Calculated properties

a-In₂O₃-SnO₂-Ga₂O₃ (molar ratio 40.9:48.5:10.6) by r2SCAN+rVV10 (remark: a learned potential made the glass) => electronic dielectric constant 4.35, static dielectric constant 16.3
amorphous Zr85Ta9Si6 oxide by r2SCAN+rVV10 (remark: a learned potential made the glass) => electronic dielectric constant 4.67, static dielectric constant 22.9
a-Si₀.₇₉Al₀.₂₁O₀.₇₄N₀.₇₇ by r2SCAN+rVV10 (remark: a learned potential made the glass) => electronic dielectric constant 3.25, static dielectric constant 6.96
a-Al₂O₃-MgO (molar ratio 63.9:36.1) by r2SCAN+rVV10 (remark: a learned potential made the glass) => electronic dielectric constant 2.79, static dielectric constant 8.81
a-HfO₂–Al₂O₃–ZrO₂–BaO (65.2 mol% HfO₂, 8.7 mol% Al₂O₃, 17.4 mol% ZrO₂, 8.7 mol% BaO) by r2SCAN+rVV10 (remark: a learned potential made the glass) => electronic dielectric constant 4.02, static dielectric constant 18.1
amorphous Al66Y34 oxide by r2SCAN+rVV10 (remark: a learned potential made the glass) => electronic dielectric constant 3.20, static dielectric constant 13.4
a-Si₀.₃Zr₀.₂₇Hf₀.₂₄Al₀.₁₉O₁.₁₄N₀.₅₁ by r2SCAN+rVV10 (remark: a learned potential made the glass) => electronic dielectric constant 4.39, static dielectric constant 17.5
a-Te₅₁As₂₆Si₂₃ by r2SCAN+rVV10 (remark: a learned potential made the glass) => electronic dielectric constant 10.8, static dielectric constant 14.5
a-S₅₈Se₂₄Ge₁₈ by r2SCAN+rVV10 (remark: a learned potential made the glass) => electronic dielectric constant 5.05, static dielectric constant 6.18
a-La₂O₃–HfO₂–Al₂O₃ (37.4 mol% La₂O₃, 47.3 mol% HfO₂, 15.3 mol% Al₂O₃) by r2SCAN+rVV10 (remark: a learned potential made the glass) => electronic dielectric constant 4.01, static dielectric constant 22.4
a-SiO₂-HfO₂-GeO₂ (molar ratio 42:32:26) by r2SCAN+rVV10 (remark: a learned potential made the glass; the cells have voids) => electronic dielectric constant 2.85, static dielectric constant 7.25
a-HfO₂–WO₃–La₂O₃ (58.5 mol% HfO₂, 39 mol% WO₃, 2.6 mol% La₂O₃) by r2SCAN+rVV10 (remark: a learned potential made the glass) => electronic dielectric constant 3.99, static dielectric constant 14.9
a-B₃₇C₃₁H₃₂ (mass density 2.208 g cm⁻³) by r2SCAN+rVV10 (remark: a learned potential made the glass; the glass is under strong stress) => electronic dielectric constant 9.09, static dielectric constant 13.2
amorphous Ta80Pb20 oxide by r2SCAN+rVV10 (remark: a learned potential made the glass) => electronic dielectric constant 4.29, static dielectric constant 23.4
amorphous Si82Mg18 oxide by r2SCAN+rVV10 (remark: a learned potential made the glass) => electronic dielectric constant 2.25, static dielectric constant 4.68
a-Al₂O₃-La₂O₃ (molar ratio 77:23) by r2SCAN+rVV10 (remark: a learned potential made the glass) => electronic dielectric constant 3.13, static dielectric constant 12.1
a-Si₀.₈₄Ca₀.₁₆O₁.₃₈N₀.₃ by r2SCAN+rVV10 (remark: a learned potential made the glass) => electronic dielectric constant 2.59, static dielectric constant 5.87
a-Lu₂O₃–HfO₂–TiO₂ (22.7 mol% Lu₂O₃, 41.7 mol% HfO₂, 35.6 mol% TiO₂) by r2SCAN+rVV10 (remark: a learned potential made the glass) => electronic dielectric constant 4.31, static dielectric constant 18.2
a-ZnO-Ga₂O₃-Al₂O₃ (molar ratio 87.6:6.7:5.6) by r2SCAN+rVV10 (remark: a learned potential made the glass) => electronic dielectric constant 3.85, static dielectric constant 12.4
amorphous Y47Al31Hf22 oxide by r2SCAN+rVV10 (remark: a learned potential made the glass) => electronic dielectric constant 3.67, static dielectric constant 16.6
a-Se₅₀Si₃₉Te₁₁ by r2SCAN+rVV10 (remark: a learned potential made the glass) => electronic dielectric constant 5.66, static dielectric constant 7.28
amorphous Ta38Nb30Zr22Y10 oxide by r2SCAN+rVV10 (remark: a learned potential made the glass) => electronic dielectric constant 4.32, static dielectric constant 20.5
a-Si₀.₈₁Ca₀.₁₉O₀.₉₄N₀.₅₈ by r2SCAN+rVV10 (remark: a learned potential made the glass; the cells have voids) => electronic dielectric constant 2.98, static dielectric constant 8.04
a-Si₀.₅₄Al₀.₂₆Y₀.₁₄B₀.₀₆O₀.₇₉N₀.₆₅ by r2SCAN+rVV10 (remark: a learned potential made the glass) => electronic dielectric constant 3.41, static dielectric constant 9.42